DFT results

With PET-OMat-S (machine-learned potential), we obtain for Ga3Al2P3As2 [Cm] a Voigt–Reuss–Hill shear modulus of 44.14 GPa, a Hill-averaged Young's modulus of 109.8 GPa, a νH of 0.244 and a calculated Vickers hardness (empirical relation) of 6.666 GPa. Calculations on zinc-blende SiGe [F-43m] with GFN1-xTB (tight binding) yield a Voigt–Reuss–Hill shear modulus of 39.17 GPa, a Hill-averaged Young's modulus of 100.4 GPa, an alloy formation energy referenced to the Fd-3m phases of germanium and silicon of -50.24 meV/atom, a νH of 0.281, a longitudinal sound velocity vl (polycrystalline) of 5.965 km s⁻¹ and a transverse sound velocity vt of the polycrystalline aggregate of 3.292 km s⁻¹. Calculations on Ca2F3Cl [R3m] with PBE yield a Voigt–Reuss–Hill shear modulus of 21.35 GPa, a Hill-averaged Young's modulus of 55.19 GPa, an elastic stiffness c11 of 90.41 GPa, an elastic stiffness c12 of 32.84 GPa and an elastic stiffness c13 of 27.89 GPa. Calculations on ordered Sc0.25In0.75N [Pm-3m] with r2SCAN yield a Voigt–Reuss–Hill shear modulus of 114.6 GPa, a Hill-averaged Young's modulus of 287.1 GPa, a ΔH_mix relative to InN (Fm-3m) and ScN (Fm-3m) of 46.27 meV/atom, a νH of 0.253, a longitudinal sound velocity vl (polycrystalline) of 6.817 km s⁻¹ and a transverse sound velocity vt of the polycrystalline aggregate of 3.921 km s⁻¹. Calculations on ScIn3AlGaN6 [Cm] with PET-OMAD-S (machine-learned potential) yield a Voigt–Reuss–Hill shear modulus of 58.73 GPa, a Hill-averaged Young's modulus of 155.7 GPa, a highest zone-center phonon frequency of the computed cell of 674.4 cm^-1 and a ΔH_mix relative to ScIn3Al2N6 (Cm) and ScIn3Ga2N6 (Cm) of -0.446 meV/atom. With vdW-DF-C09, we obtain for β-MgCl2 [P-3m1] a Voigt–Reuss–Hill shear modulus of 16.29 GPa, a Hill-averaged Young's modulus of 40.65 GPa, an elastic stiffness c11 of 75.75 GPa, an elastic stiffness c12 of 18.85 GPa, an elastic stiffness c13 of 10.55 GPa and an elastic stiffness c33 of 32.81 GPa. With PBE, we obtain for SrCa [Pm-3m] a Voigt–Reuss–Hill shear modulus of 7.97 GPa, a Hill-averaged Young's modulus of 20.60 GPa, an elastic stiffness c11 of 19.94 GPa, an elastic stiffness c12 of 14.84 GPa and an elastic stiffness c44 of 16.25 GPa. With SevenNet-0 (machine-learned potential), we obtain for BaTeS2 [P-421m] a Voigt–Reuss–Hill shear modulus of 5.95 GPa, a Hill-averaged Young's modulus of 16.61 GPa, an elastic stiffness c11 of 42.77 GPa, an elastic stiffness c12 of 26.27 GPa, an elastic stiffness c13 of 15.40 GPa and an elastic stiffness c33 of 40.70 GPa.